{"formula": "orthorhombic Y4Mg3Ag10", "sg": "No. 64", "xc": "r2SCAN", "second-order elastic constant C11 [GPa]": 103, "second-order elastic constant C12 [GPa]": 62.0, "second-order elastic constant C13 [GPa]": 64.1, "second-order elastic constant C22 [GPa]": 115, "second-order elastic constant C23 [GPa]": 58.8, "second-order elastic constant C33 [GPa]": 114}
{"formula": "tetragonal Mg2As", "sg": "No. 139", "xc": "r2SCAN", "second-order elastic constant C11 [GPa]": 101, "second-order elastic constant C12 [GPa]": 29.3, "second-order elastic constant C13 [GPa]": 41.8, "second-order elastic constant C33 [GPa]": 126, "second-order elastic constant C44 [GPa]": 35.2, "second-order elastic constant C66 [GPa]": 42.3}
{"formula": "ZnGa", "sg": "Cmcm", "xc": "r2SCAN", "second-order elastic constant C44 [GPa]": 13.8, "second-order elastic constant C55 [GPa]": 47.3, "second-order elastic constant C66 [GPa]": 29.9}
{"formula": "orthorhombic NbPdZn", "sg": "No. 63", "xc": "r2SCAN", "second-order elastic constant C44 [GPa]": 45.2, "second-order elastic constant C55 [GPa]": 88.5, "second-order elastic constant C66 [GPa]": 97.4}
{"formula": "monoclinic Y3CoCu", "sg": "No. 12", "xc": "r2SCAN", "second-order elastic constant C46 [GPa]": -8.6}
{"formula": "Ca2PdIn3", "sg": "P63/mmc", "xc": "r2SCAN", "second-order elastic constant C11 [GPa]": 101, "second-order elastic constant C12 [GPa]": 40.4, "second-order elastic constant C13 [GPa]": 32.7, "second-order elastic constant C33 [GPa]": 125, "second-order elastic constant C44 [GPa]": 36.8}
{"formula": "Cs2Zn(SO4)2·6H2O Tutton's salt", "xc": "r2SCAN", "second-order elastic constant C11 [GPa]": 41.3, "second-order elastic constant C12 [GPa]": 20.0, "second-order elastic constant C13 [GPa]": 24.4, "second-order elastic constant C22 [GPa]": 46.9, "second-order elastic constant C23 [GPa]": 15.2, "second-order elastic constant C33 [GPa]": 41.8}
{"formula": "tetragonal AgAu2AlTe4", "sg": "No. 121", "xc": "r²SCAN+rVV10", "second-order elastic constant C11 [GPa]": 62.4, "second-order elastic constant C12 [GPa]": 56.3, "second-order elastic constant C13 [GPa]": 53.8, "second-order elastic constant C33 [GPa]": 70.5, "second-order elastic constant C44 [GPa]": 14.1, "second-order elastic constant C66 [GPa]": 14.2}
{"formula": "HgCdS2", "sg": "R3m", "xc": "r²SCAN+rVV10", "second-order elastic constant C11 [GPa]": 88.1, "second-order elastic constant C12 [GPa]": 53.2, "second-order elastic constant C13 [GPa]": 47.2, "second-order elastic constant C33 [GPa]": 91.5, "second-order elastic constant C44 [GPa]": 12.5, "second-order elastic constant C14 [GPa]": -7.0}
{"formula": "cubic PdP2", "sg": "No. 205", "xc": "r2SCAN", "second-order elastic constant C11 [GPa]": 341, "second-order elastic constant C12 [GPa]": 58.0, "second-order elastic constant C44 [GPa]": 77.7}
{"formula": "Ba2SiTe2Se2", "sg": "P21/m", "xc": "r²SCAN+rVV10", "second-order elastic constant C11 [GPa]": 49.7, "second-order elastic constant C12 [GPa]": 17.2, "second-order elastic constant C13 [GPa]": 21.8, "second-order elastic constant C22 [GPa]": 60.8, "second-order elastic constant C23 [GPa]": 17.6, "second-order elastic constant C33 [GPa]": 52.5}
{"formula": "monoclinic Pt3CrTe8", "sg": "No. 12", "xc": "r²SCAN+rVV10", "second-order elastic constant C11 [GPa]": 40.9, "second-order elastic constant C12 [GPa]": 27.0, "second-order elastic constant C13 [GPa]": 26.5, "second-order elastic constant C22 [GPa]": 136, "second-order elastic constant C23 [GPa]": 43.7, "second-order elastic constant C33 [GPa]": 135}
{"formula": "Mg2AlSi", "sg": "P21/m", "xc": "r2SCAN", "second-order elastic constant C46 [GPa]": -7.6}
{"formula": "LaBi2O4F", "sg": "P4/mmm", "xc": "r2SCAN", "remark": "elastically unstable", "second-order elastic constant C11 [GPa]": 169, "second-order elastic constant C12 [GPa]": 76.5, "second-order elastic constant C13 [GPa]": 37.0, "second-order elastic constant C33 [GPa]": 134, "second-order elastic constant C44 [GPa]": -61.9, "second-order elastic constant C66 [GPa]": 70.4}
{"formula": "Sr2Rh5Si4", "sg": "Fmmm", "xc": "r2SCAN", "second-order elastic constant C11 [GPa]": 259, "second-order elastic constant C12 [GPa]": 58.0, "second-order elastic constant C13 [GPa]": 104, "second-order elastic constant C22 [GPa]": 160, "second-order elastic constant C23 [GPa]": 99.8, "second-order elastic constant C33 [GPa]": 207}
{"formula": "monoclinic Ti4NbN", "sg": "No. 15", "xc": "r2SCAN", "second-order elastic constant C11 [GPa]": 238, "second-order elastic constant C12 [GPa]": 88.2, "second-order elastic constant C13 [GPa]": 100, "second-order elastic constant C22 [GPa]": 222, "second-order elastic constant C23 [GPa]": 135, "second-order elastic constant C33 [GPa]": 240}
{"formula": "HfCuSn2", "sg": "P4/nmm", "xc": "r2SCAN", "second-order elastic constant C11 [GPa]": 162, "second-order elastic constant C12 [GPa]": 81.8, "second-order elastic constant C13 [GPa]": 80.5, "second-order elastic constant C33 [GPa]": 142, "second-order elastic constant C44 [GPa]": 40.2, "second-order elastic constant C66 [GPa]": 64.5}
{"formula": "monoclinic Ba2Sr3In2", "sg": "No. 12", "xc": "r2SCAN", "second-order elastic constant C11 [GPa]": 14.9, "second-order elastic constant C12 [GPa]": 17.3, "second-order elastic constant C13 [GPa]": 11.5, "second-order elastic constant C22 [GPa]": 34.7, "second-order elastic constant C23 [GPa]": 12.4, "second-order elastic constant C33 [GPa]": 32.1}
{"formula": "cubic Ni2AuSn", "sg": "No. 225", "xc": "r2SCAN", "second-order elastic constant C11 [GPa]": 175, "second-order elastic constant C12 [GPa]": 164, "second-order elastic constant C44 [GPa]": 70.6}
{"formula": "triclinic C16H10Cu3N7S3", "sg": "No. 1", "xc": "r²SCAN+rVV10", "second-order elastic constant C11 [GPa]": 35.5, "second-order elastic constant C12 [GPa]": 10.7, "second-order elastic constant C13 [GPa]": 15.3, "second-order elastic constant C22 [GPa]": 23.0, "second-order elastic constant C23 [GPa]": 14.9, "second-order elastic constant C33 [GPa]": 27.9}
{"formula": "monoclinic Sr2Mg(BO3)2", "sg": "No. 12", "xc": "r2SCAN", "second-order elastic constant C46 [GPa]": 14.3}
{"formula": "orthorhombic SrGa2Sn4", "sg": "No. 65", "xc": "r2SCAN", "remark": "elastically unstable", "second-order elastic constant C11 [GPa]": 61.6, "second-order elastic constant C12 [GPa]": 20.1, "second-order elastic constant C13 [GPa]": 40.4, "second-order elastic constant C22 [GPa]": 30.4, "second-order elastic constant C23 [GPa]": 21.6, "second-order elastic constant C33 [GPa]": 62.0}
{"formula": "monoclinic CaGe(PO4)2", "sg": "No. 15", "xc": "r2SCAN", "second-order elastic constant C46 [GPa]": 8.1}
{"formula": "CaTi8S16", "sg": "P-3m1", "xc": "r²SCAN+rVV10", "second-order elastic constant C11 [GPa]": 145, "second-order elastic constant C12 [GPa]": 32.6, "second-order elastic constant C13 [GPa]": 14.7, "second-order elastic constant C33 [GPa]": 54.8, "second-order elastic constant C44 [GPa]": 15.7, "second-order elastic constant C14 [GPa]": -0.9}
{"formula": "triclinic C5H11N2O5P", "sg": "No. 2", "xc": "r²SCAN+rVV10", "second-order elastic constant C44 [GPa]": 8.8, "second-order elastic constant C55 [GPa]": 6.5, "second-order elastic constant C66 [GPa]": 10.4, "second-order elastic constant C14 [GPa]": 0.6, "second-order elastic constant C15 [GPa]": -0.7, "second-order elastic constant C16 [GPa]": -3.8}
{"formula": "orthorhombic MgSe", "sg": "No. 59", "xc": "r²SCAN+rVV10", "second-order elastic constant C44 [GPa]": 12.9, "second-order elastic constant C55 [GPa]": 14.7, "second-order elastic constant C66 [GPa]": 11.6}
{"formula": "orthorhombic Ca2GeSe4", "sg": "No. 40", "xc": "r²SCAN+rVV10", "second-order elastic constant C11 [GPa]": 57.5, "second-order elastic constant C12 [GPa]": 20.1, "second-order elastic constant C13 [GPa]": 34.8, "second-order elastic constant C22 [GPa]": 55.5, "second-order elastic constant C23 [GPa]": 19.5, "second-order elastic constant C33 [GPa]": 80.8}
{"formula": "monoclinic VAsO4", "sg": "No. 14", "xc": "r2SCAN", "second-order elastic constant C46 [GPa]": 21.0}
{"formula": "orthorhombic CaYCuTe2S", "sg": "No. 63", "xc": "r2SCAN", "second-order elastic constant C11 [GPa]": 101, "second-order elastic constant C12 [GPa]": 30.1, "second-order elastic constant C13 [GPa]": 26.2, "second-order elastic constant C22 [GPa]": 89.2, "second-order elastic constant C23 [GPa]": 33.8, "second-order elastic constant C33 [GPa]": 102}
{"formula": "tetragonal Nb2Ir2Au", "sg": "No. 127", "xc": "r2SCAN", "second-order elastic constant C11 [GPa]": 269, "second-order elastic constant C12 [GPa]": 206, "second-order elastic constant C13 [GPa]": 192, "second-order elastic constant C33 [GPa]": 352, "second-order elastic constant C44 [GPa]": 86.6, "second-order elastic constant C66 [GPa]": 65.7}
{"formula": "In2Al", "sg": "C2/c", "xc": "r2SCAN", "second-order elastic constant C46 [GPa]": 0.9}
{"formula": "monoclinic Ca2PdSi", "sg": "No. 11", "xc": "r2SCAN", "second-order elastic constant C46 [GPa]": 0.3}